Simulation summary

Within RPBE, the (110) surface of CoNiGa2 [P4/mmm] (slab: large) is found to have a RPBE adsorption energy of C of 2.829 eV.

the ThCr2Si2-type YIr<sub>2</sub>Si<sub>2</sub> (104) surface was studied in PBEsol, where its E<sub>surf</sub> equals 2.03 J/m².

Within r2SCAN, against HSE06's band edges, an interstitial Ag atom (Ag<sub>i</sub>) in A-La<sub>2</sub>O<sub>3</sub> is found to have a donor depth below E<sub>c</sub> of 1.08 eV and an ionisation energy of the defect's deepest level with respect to the closer band edge of 1.08 eV.

Li<sub>7</sub>Mo<sub>12</sub>S<sub>16</sub> [P1, #1] was studied in r2SCAN, where its modulus of rigidity equals 32 GPa and its Young's modulus equals 82 GPa.

Y<sub>7</sub>OsPd<sub>40</sub>Sn<sub>8</sub> [I4/mmm, #139] (nonmagnetic calculation) was studied in r2SCAN, where its mass density equals 10.03 g cm⁻³, its energy of cohesion equals 4.67 eV/atom and its density of states at the Fermi energy equals 0.36 per eV per atom.

Within r2SCAN, Mn3Zn5 [Cmmm] (remark: the magnetic order is undecided) is found to have a maximum local magnetic moment of 3.74 μ_B, a saturation magnetization of 0.38 T, an absolute spin polarisation at the Fermi level of 12 % and an energy by which FM order is favored over the best competing order of -1 meV per magnetic atom.

Within LDA, the La<sub>2</sub>Ir<sub>2</sub>Si (110) surface [C2/c, #15] is found to have a WF of 2.64 eV.

Within the study of adsorption in the RPA (on RPBE's orbitals and structures), the CaZn<sub>2</sub>Ge<sub>2</sub> (112) surface [I4/mmm, #139] is found to have a RPA energy of CO bound to a single surface atom minus that at its lowest-energy other site of -0.44 eV.

Within HSE06, BaSrInSbO<sub>6</sub> [F-43m, #216] is found to have a calculated VBM–CBM gap of 2.87 eV.

KAgPS<sub>3</sub> [C2/m, #12] was studied in HSE06, where its calculated lowest direct bandgap equals 2.57 eV.

When TiN (Fm-3m) is measured, the density is 5.43 g/cm³ (theoretical (fully dense) value) and the cohesive energy is 305 kcal/mol. rock-salt TiN [Fm-3m] was studied in r2SCAN+rVV10, where its mass density equals 5.45 g cm⁻³, its energy of cohesion equals 6.88 eV/atom and its density of states at the Fermi energy equals 0.403 per eV per atom.

PdRh<sub>2</sub>Te<sub>6</sub> [C2/m, #12] was studied in r2SCAN+rVV10, where its net spin moment equals 0.00 Bohr magnetons per atom.

Within r2SCAN, Gd<sub>2</sub>Os [Pnma, #62] (remark: the magnetic order is undecided) is found to have a net spin moment of 4.86 Bohr magnetons per atom.

the Y<sub>3</sub>Au<sub>4</sub>Ga<sub>7</sub> (51-2) surface [C2/m, #12] was studied in the study of adsorption in HSE06 (starting from r2SCAN's structures), where its E<sub>ads</sub>(H) from HSE06 equals -0.258 eV, its energy of adsorption of CO from the Heyd–Scuseria–Ernzerhof (HSE06) functional equals -0.71 eV and its HSE06 adsorption energy difference E<sub>ads</sub>(H) − E<sub>ads</sub>(CO) equals 0.45 eV.

Within r2SCAN, Cu<sub>2</sub>SeCl [I-42d, #122] is found to have a ΔH<sub>f</sub> of -0.37 eV/atom.

the Ca<sub>2</sub>Pd<sub>2</sub>Sb (120) surface [Fdd2, #43] was studied in r2SCAN, where its WF equals 3.80 eV.